DFT results

PtCaSr (space group P2₁/c); r2SCAN, for the best-conducting or the mean polarisation (remark: above a zero of ε1 at 2.78 eV that is too damped to count); energy of the first plasmon for the polarisation of highest conductivity or averaged over polarisations: 8.25 eV